With SevenNet-l3i5 (machine-learned potential), we obtain for cubic Pt3S2O2 (space group P4232) (remark: doubtful: the cell and its end members may not have kept one structure) a ΔE_mix vs. Pm-3n Pt3O4 and Pm-3n Pt3S4 of 262.9 meV per atom.